Simulation summary

H₂S on a (2×1)-O overlayer at threefold hollows on Mo(110), θ_O = 1/2 ML (intact molecule, surface coverage 0.89 nm^-2) was studied in vdW-DF2 (remark: at best metastable, as a reacted form is lower in r2SCAN+rVV10), where its shortest S_ads–Mo_surf bond distance equals 2.84 Å.